## tetragonal LuAgTe2(100) surface (space group P-421m, #113), 6.9 Å film
DFT-r2SCAN results
surface energy: 0.4 J/m²

## rhombohedral MgCdZn2Te4(11-20) surface (space group R3m, #160), 8.8 Å film
DFT-PBEsol results
surface energy: 0.3 J/m²

## YHOSe (space group P21/m), (110) surface, 12.5 Å film
DFT-r2SCAN results
surface energy: 1.0 J/m²

## tetragonal Nb4W5Mo(110) surface (space group P4/mmm, #123), 9.0 Å film
SevenNet-l3i5 (machine-learned potential) results
surface energy: 2.8 J/m²

## CrSi2-type tantalum digermanide(11-20) surface, 4.1 Å film
vdW-DF3-opt1 results
remark: doubtful: it includes the strain energy of another functional's geometry
surface energy: 1.6 J/m²

## tetragonal TiIrAl2(100) surface (space group I-4m2, #119), 11.7 Å film
PET-OMAD-S (machine-learned potential) results
surface energy: 1.8 J/m²

## monoclinic Ti2NiAs(010) surface (space group P21/m, #11), 3.6 Å film
DFT-PBEsol results
surface energy: 2.1 J/m²

## orthorhombic La2Ir2Cu(100) surface (space group Immm, #71), 6.4 Å film
DFT-r2SCAN results
surface energy: 1.2 J/m²

## trigonal SrBeSbH(11-20) surface (space group P3m1, #156), 12.6 Å film
r²SCAN+D3(BJ)-ATM results
surface energy: 0.9 J/m²

## tetragonal CFTS (Cu2FeSnS4) (space group I-42m, #121), (100) facet, 5.4 Å film
DFT-r2SCAN results
remark: not the ground state
surface energy: 0.8 J/m²

## trigonal AuAgCuIn(11-20) surface (space group P3m1, #156), 6.0 Å film
DFT-r2SCAN results
surface energy: 0.7 J/m²

## hexagonal cobalt (Co) (space group P6/mmm, #191), (0001) facet, 11.2 Å film
DFT (LDA) results
surface energy: 3.4 J/m²
experiment: Co (Fm-3m): mean surface energy 1.95 J/m² (solid at melting point)

## tetragonal Pt4Cu(110) surface (space group I4/m, #87), 12.9 Å film
MEAM (force field) results
surface energy: 2.4 J/m²

## monoclinic Bi3SbTe2(010) surface (space group C2/c, #15), 20.9 Å film
DFT-HSE06 results
remark: doubtful: it includes the strain energy of another functional's geometry
surface energy: 0.2 J/m²

## orthorhombic MgCdSSe(110) surface (space group Pmn21, #31), 10.8 Å film
rev-vdW-DF2 results
remark: doubtful: it includes the strain energy of another functional's geometry
surface energy: 0.5 J/m²

## monoclinic Rb2IrO2F4(110) surface (space group C2/m, #12), 20.7 Å film
DFT (LDA) results
remark: doubtful: it includes the strain energy of another functional's geometry
surface energy: 0.4 J/m²

## orthorhombic Ti5Co6Zn(001) surface (space group Immm, #71), 12.4 Å film
PET-OMat-S (machine-learned potential) results
surface energy: 2.0 J/m²

## EuAgSeF (space group P4/nmm), (100) surface, 10.2 Å film
HISS results
remark: doubtful: it includes the strain energy of another functional's geometry
surface energy: 0.7 J/m²

## tetragonal Fe2RhAu(100) surface (space group I4/mmm, #139), 3.8 Å film
PET-OMat-S (machine-learned potential) results
remark: doubtful: this method may have relaxed the cell to another structure than the given one
surface energy: 1.8 J/m²

## tetragonal Mg5Rh4Pt(110) surface (space group P4/mmm, #123), 6.6 Å film
DFT-PBEsol results
surface energy: 1.8 J/m²

## monoclinic Al5P2As3(100) surface (space group C2, #5), 13.3 Å film
DFT-PBEsol results
surface energy: 1.5 J/m²

## trirutile Cr2TeO6(001) surface, 4.6 Å film
DFT-r2SCAN results
surface energy: 2.1 J/m²

## tetragonal Pt2CuIn(100) surface (space group I4/mmm, #139), 8.1 Å film
DFT-r2SCAN results
surface energy: 1.6 J/m²

## trigonal SrLa2(10-11) surface (space group P-3m1, #164), 18.6 Å film
DFT-PBEsol results
surface energy: 0.7 J/m²